[RPBE ΔSCF on r²SCAN+rVV10 geometries] clean, distorted cubic TaN(100) surface, surface Ta atom (bonded to 5 N, and to Zn and C of the adsorbate; 0.6 Å below the adsorbate-free surface's top heavy atom; one of 2 alike) beside intact adsorbed ZnEt2, θ = 0.65 nm⁻² (remark: its lab check passed, but had no case like this; the thin slab distorts; the surface is metastable, as it has a lower form; the slab is probably too thin, so it may be 0.4 eV off; its calibration, in a metal, may not carry over): BE(Ta 4f7/2) relative to the Fermi edge with single-line experimental calibration = 23.73 eV
[B2GP-PLYP-D3(BJ)//ωB97X-D3(BJ)] dissociative electron attachment to gas-phase Fe(CO)3(PF3) producing Fe(CO)2(PF3)⁻ and CO (remark: not checked against measurements; the double hybrid and the other functionals disagree; a ground state's spin is unsure; spin-contaminated; an electronic state is unsure): 0 K thermochemical threshold energy = 1.63 eV
[HISS] GaN, nitrogen–germanium complex (N_i–Ge_Ga), total spin moment of 2 μB in the +2 charge state and 1 μB in the +1 charge state (remark: the pair isn't bound at some charges; such values missed their lab check): vertical optical emission energy, conduction band to defect, charge +2 before capture = 1.62 eV, optical ionization energy (vertical) for electron detrapping from charge +1 = 3.45 eV, vertical emission energy for recombination of a valence band hole with the defect in charge state +1 = 0.60 eV, vertical optical ionization energy, hole to the valence band, initial charge state +2 = 2.44 eV
[r2SCAN] CdTe, ruthenium atom occupying a cadmium lattice site (Ru_Cd), total spin moment of 0 μB in the +2 charge state and 1 μB in the +1 charge state (remark: such values missed their lab check): luminescence band width at 0 K for capture of an electron by the defect with charge +2 = 0.11 eV
[HSE06-D3//r²SCAN+rVV10] SiMe3F adsorbed on bare monoclinic ZrO2(-111), coverage 0.75 per nm², reacted: split into SiC3H9 (on O) and F (on Zr), 1 Si-F bond opened (remark: not checked against measurements; other products may be lower): reaction energy for chemisorption from the gas, with reaction at the surface (negative = exothermic) = -2.17 eV
[rev-vdW-DF2] Mo(cyclo[C(CH2)CHCHCHCHCH])(PhMe) adsorbed on Mo(110) precovered with 9.1 O per nm², slab area 1.75 × 10⁻¹⁴ cm² per cell: shortest bond from adsorbate Mo to surface Mo = 2.60 Å, closest C(ads)–Mo(surf) contact = 2.31 Å, longest C–C bond in the adsorbed species = 1.51 Å, longest intra-adsorbate Mo-C bond length = 2.51 Å
[r²SCAN ΔSCF on HSE06 geometries] Si2N2O film on the Si(001) substrate, O atom (bonded to 2 Si at 1.58 to 1.61 Å with an angle of 147°; 3.0 Å from the defect's centre; 2.6 Å into the amorphous Si2N2O from the interface) at a Si dangling bond (backed by two N and one O) with added F (charge 0; 3.2 Å into the amorphous Si2N2O from the interface) in a stack (remark: atoms' shifts narrowly missed their lab check; one small model of the interface): XPS binding-energy shift of O 1s from the same atom's defect-free value = -0.19 eV
[r2SCAN] indium zinc oxide (amorphous, 1 In per 5 Zn), Zn atom (bonded to 4 O; 3.72 Å from the defect) at interstitial H (charge -1; as H on metal; nearest metals Zn at 1.7 Å, Zn at 1.7 Å, Zn at 2.1 Å, Zn at 2.6 Å and In at 3.1 Å) (remark: not checked against measurements; a learned potential made the glass; usually not the lowest form at this charge; without the cell's charged background, about 0.2 eV higher per unit of positive charge; with the core hole its sign may differ): Zn 1s binding energy shift in the initial-state approximation, relative to the Zn mean in the pristine film = 0.02 eV, ΔE_B(Zn 1s, initial state) with respect to the same site in the defect-free cell = 0.00 eV
[RPBE] MgF2 (space group #136), rutile type, tensile loading in the [001] direction, transverse and shear stresses relaxed (remark: the same calculation in r2SCAN missed its lab check; in r2SCAN an instability sets in before the peak): ideal tensile strength (first maximum of the true stress) = 17.7 GPa
[HSE06 on r²SCAN geometries] indium gallium oxide (amorphous, 1 In per 1 Ga), O atom (bonded to 1 In and 2 Ga; 3.41 Å from the defect) at interstitial H (charge -1; as a hydroxyl; nearest metals Ga at 2.3 Å, Ga at 2.6 Å, In at 2.6 Å, Ga at 2.7 Å and In at 2.7 Å) (remark: such values missed their lab check; a learned potential made the glass; metals trap two of the electrons, and in HSE06 such forms are almost never as stable as charge +1; includes a lasting rearrangement of the glass): oxygen-17 quadrupolar coupling C_Q = 6.03 MHz
[PBEsol] Ti (space group #194), close-packed steps (A and B in turn) on the (0001) surface, no reconstruction, monolayer-high (remark: the same calculation in r2SCAN+rVV10 missed its lab check): isolated-ledge energy per unit length extrapolated from vicinal surfaces with 5.0–13.8 Å wide terraces = 78.5 meV/Å
[r²SCAN on HSE06 geometries] HfSiO4 (space group I41/amd), Al on Si's site next to interstitial H, charge -1, spin 1/2, about C1 symmetry, nucleus: Si with 4 O at 1.63 to 1.64 Å, 1.95 Å from the atom with the most spin (remark: this charge is never the stable one): Voronoi spin population of the atom = 0.001 electrons
[r²SCAN+rVV10//rev-vdW-DF2] the reaction SiI3OCH(CH3)2* → CH3CH(CH3)O* + SiI3* on Si/Ti-terminated C54-TiSi2(131) (axes a < b < c) (remark: the same calculation in rev-vdW-DF2 missed its lab check; an adsorbate has partly split; it probably has a faster way to split): activation barrier relative to the adsorbed reactant = 0.61 eV
[r²SCAN+rVV10//rev-vdW-DF2] N2(ads) on Ru(0001) at a preadsorbed dmpd coverage of 1.3 nm⁻², 1.59 nm² cell, dmpd: 2,4-dimethylpentadienyl (remark: the same calculation in rev-vdW-DF2 missed its lab check on clean surfaces; the clean surface's cell may differ in width): adsorption energy penalty vs. the clean surface (positive = weaker binding) = -0.01 eV
[HSE06 on r²SCAN geometries] gallium zinc oxide (amorphous, 1 Ga per 1 Zn), O atom (bonded to 2 Ga and 1 Zn; to 2 Ga and 2 Zn without the defect; 3.43 Å from the defect) at an O vacancy (charge +2; the missing O was bonded to 2 Ga and 1 Zn; nearest metals Zn at 2.1 Å, Ga at 2.1 Å, Ga at 2.5 Å, Ga at 3.1 Å and Ga at 3.7 Å) (remark: such values missed their lab check; a learned potential made the glass; includes a lasting rearrangement of the glass; the sign means little, as η is near 1): oxygen-17 quadrupolar coupling C_Q = 4.13 MHz
[PW6B95-D3(BJ)//ωB97X-D3(BJ)] protonolysis channel of the gas-phase AlCl3 + CH3C(O)OH reaction leading to Al(CH3C(O)O)Cl2 + HCl: enthalpy change of the reaction at 298 K = -69.0 kJ mol⁻¹
[r²SCAN+rVV10] bilayer of ZrSSe (S-Zr-Se from the bottom) on ZrSSe (Se-Zr-S from the bottom) in AcB AcB stacking, anion positions in capital letters, lowest atomic plane first (remark: not checked against measurements): energy above the AcB CbA stacking = -20.90 meV per unit cell, vdW gap d_vdW (atomic plane to atomic plane) = 3.008 Å, interlayer shear frequency ω_S in the rigid-layer model = 17.4 cm⁻¹, rigid-layer breathing mode frequency = 35.3 cm⁻¹
[ωB97M-V//ωB97X-D3(BJ)] gas-phase dissociation TeCl(OSiMe3)⁺ → TeCl + OSiMe3⁺ (rearranged) (remark: not checked against measurements): energy of dissociation at 0 K = 0.78 eV
[r2SCAN] Re (space group #194), vacancy-mediated migration of bismuth, Re-site substitutional–vacancy pair, vacancy also on the Re site: net atomic charge of Bi from Bader analysis, lowest-energy state = 0.11 e, Bi magnetic moment in the lowest-energy configuration = 0 μB, ground-state relaxation volume = 2.7 Å3, shortest Bi–Re interatomic distance in the most stable configuration = 2.78 Å
[HSE06 on r²SCAN geometries] amorphous phase of In-Ga-Zn-O with 2:1:2 cation stoichiometry, Ga atom (bonded to 4 O at 1.82 to 1.88 Å) (the lower in coupling of 2 such), quenched sample no. 5, free of defects (remark: such values missed their lab check; a learned potential made the glass): ⁷¹Ga quadrupole coupling constant (C_Q) = 16.2 MHz
[r²SCAN+rVV10//rev-vdW-DF2] I(ads) as an atomic adsorbate on Al-terminated NiAl(100) (remark: the same calculation in rev-vdW-DF2 missed its lab check): energy of adsorption (negative = exothermic) = -3.47 eV, E_f (vs. HI(g), H2(g)) = -2.38 eV
[r2SCAN] Ru in place of Co at the Σ = 5 (310) symmetric tilt grain boundary (tilt axis [001]) in fluorite CoSi2, 1 solute atom per 0.89 nm² (remark: not checked against measurements; the host has moments that may be an artifact; the fracture surfaces are metastable): solute-induced change in the work of separation per solute atom in the Rice-Wang model, lowest-energy site on either fracture surface (negative = embrittling) = -0.55 eV, areal change in separation energy caused by the solute, for the most favorable site on either fracture surface = -0.10 J/m2, surface binding energy of the solute with respect to a substitutional site in bulk CoSi2, most stable site on either fracture surface, negative for binding = -1.90 eV
[TASK] indium on the silicon site near the interface of a-SiO2 on a-InGaZnO4, layer: amorphous SiO2, distance from interface 2: 5.8 Å, bonded atoms: 4 O (remark: one site in one model; involves a charge at which the stack's own anions bond to each other; not converged with the cell's size; the same calculation in HSE06 missed its lab check): +2/+1 trap level above the valence band edge of amorphous InGaZnO4 = 0.16 eV, +1/-1 trap level above the valence band edge of amorphous InGaZnO4 = 0.48 eV
[r²SCAN+rVV10] Cu_6/NH-TiN(111) (full NH layer on the next N sites) (remark: an idealized termination; this method missed its lab check; reactions weren't searched for, so a lower one may exist): energy of the configuration with broken surface bonds relative to the lowest-energy intact one = -0.79 eV
[HSE06] cubic Y2O3, nitrogen–nitrogen complex (N_O–N_O), charge state +1, total spin 1/2, approximate point group C2: summed spin population Σρ(N) = 0.89 electrons, summed spin population Σρ(O) = 0.02 electrons, summed spin population Σρ(Y) = 0.09 electrons
[r²SCAN+rVV10] SiO2(101) (α-cristobalite, 4.9 single silanols/nm²), band of the bend of OH bonded to Hf (mixed with the torsion of OH bonded to Si; the higher in wavenumber of 2 such; one mode per cell) at the reacting site after the step O-Hf(C5H5)(OH)2* + H2O → O-Hf(OH)3* + CpH (earlier: HfCp(NMe2)3 binds at O-H and loses NMe2 as HNMe2, then H2O replaces the grafted group's NMe2 with OH, releasing HNMe2 (twice)), computational cell 1.6 nm² in area (remark: such values missed their lab check in r2SCAN+rVV10; the product may have lower forms; less sure, as it couples to atoms that were held): harm. freq. = 649 cm⁻¹, harmonic frequency ω of the deuterated analog (D for H) = 481 cm⁻¹
[HSE06 on r²SCAN geometries] amorphous phase of In-Ga-Zn-O with 2:3:1 cation stoichiometry, O atom (bonded to 1 In and 2 Ga; 2.42 Å from the defect) at interstitial H (charge +1; as a hydroxyl; nearest metals Ga at 2.4 Å, Ga at 2.5 Å, Ga at 2.6 Å, In at 2.8 Å and Zn at 2.8 Å) (remark: such values missed their lab check; a learned potential made the glass): oxygen-17 quadrupolar coupling C_Q = 5.04 MHz
[r²SCAN+rVV10//rev-vdW-DF2] reaction SiH3CH3* → SiH2CH3* + H* on Si-terminated tetragonal MoSi2(112) precovered with 2.4 (CH3)3CN per nm², slab area 1.65 × 10⁻¹⁴ cm² per cell (remark: the same calculation in rev-vdW-DF2 missed its lab check on clean surfaces' barriers; the clean surface's cell may differ in width; it binds differently on the clean surface): TS energy shift, covered minus clean surface, gas-referenced = 0.84 eV
[HSE06] ZrSiO4 (space group #141), yttrium–fluorine complex (Y_Zr–F_O), charge +1, spin 1/2, about C1 symmetry, nucleus: Y with 7 O at 2.15 to 2.62 Å and 1 F at 2.34 Å, part of the defect, 2.62 Å from the atom with the most spin (remark: the isotropic part lacks core polarization): ⁸⁹Y principal hyperfine coupling constant (smallest in magnitude) = 1.75 MHz, ⁸⁹Y HFC principal value (middle in magnitude) = 4.85 MHz, largest-magnitude principal component of A(⁸⁹Y) = 5.19 MHz
[HISS] Si on Al's site near the interface of amorphous Al2O3 on amorphous InGa3Zn2O8, 0.3 Å into the amorphous Al2O3 from interface 2, at a site bonded to 4 O (remark: one site in one model; shallow levels aren't counted): thermodynamically stable charge state for all Fermi levels in the gap of amorphous InGa3Zn2O8 = 1 e
[r²SCAN+rVV10] rock salt Zn0.67Mg0.33O with S on 8.33% of the anion sites, stress-free, Zn32Mg16O44S4 SQS supercell, one configuration: ECN(S) = 5.9, mean interatomic distance from S to its bonded neighbors = 2.339 Å
[r2SCAN] aluminum substituted on an Si site at the coincidence interface of tetragonal WSi2(110) with Si-terminated 3C-polytype SiC(111), one solute atom per 0.71 nm², with SiC strained -1.7% and -2.5% to fit a 4:9 surface-cell match at 0.2° rotation (remark: this method missed its lab check; an idealized interface, with no sites tried inside the SiC): Rice-Wang change in work of separation per solute atom, solute on the WSi2 fracture surface (negative if embrittling) = -0.21 eV, solute-induced change in the work of separation per unit area, with the solute left on the WSi2 fracture surface = -0.05 J/m2